Simulation summary

With r²SCAN, we obtain for Y6Mn2Ga in Immm a states at the Fermi level of 0.80 per eV per atom.

With r²SCAN+rVV10, we obtain for TlPdCl6 in C2/m a formation energy of -0.74 eV per atom.

With r²SCAN+rVV10, we obtain for MgSb in Pbca a shear modulus of 22.6 GPa, a Young's modulus of 58.1 GPa, a Poisson ratio of 0.29, a density of 4.52 g/cm³, a hydrostatic bulk modulus of 45.3 GPa and a universal anisotropy index of 0.51.

With r²SCAN+U+rVV10, we obtain for FeCdKCl5 in C2/c a magnetic moment of 0.00 μB per atom.

Calculations on BiInPt5 in P4/mmm with HSE06 yield a calculated band gap of 0.00 eV.

With r²SCAN, we obtain for Mg3Rh2Sn2 in R-3m a formation energy of -0.49 eV per atom.

With r²SCAN+rVV10, we obtain for C12H8B2I2 in C2/m an electron density of states mass of 1.5 m_e, an effective density of conduction states at 300 K of 4.8e+19 per cm³, a distance to the next conduction band of 2.01 eV, a hole mass of 2.6 m_e, a hole density of states mass of 2.6 m_e and an effective density of valence states at 300 K of 1e+20 per cm³.

With r²SCAN+rVV10, we obtain for TFE in P2_1/c an electron mass (along b) of 0.96 m_e, an electron mass (at 26° from the normal to the bc plane) of 2.0 m_e and an electron mass (at 26° from c) of 2.6 m_e.